Computed values

ordered ZnSe0.5S0.5 [No. 156], neutral S monovacancy (VS) (site 2 of 2), relative to the pure elements, supercell of 32 atoms
functional: DFT-PBEsol
E_f: 3.79 eV

CoRu [No. 156]
functional: DFT (r2SCAN)
density of states within about 0.4 eV of the Fermi energy: 1.033 states/eV per atom
spin polarization around the Fermi energy: -10.81 %
maximum atom-resolved spin moment: 1.914 μB

CdNiTiTe4 [R3m]
functional: rev-vdW-DF2
calculated bandgap: 0.00 eV

SnMnSbAsO8 [No. 8]
functional: DFT-PBE
remark: doubtful
density of states within about 0.4 eV of the Fermi energy: 0.107 states/eV per atom
spin polarization around the Fermi energy: 53.47 %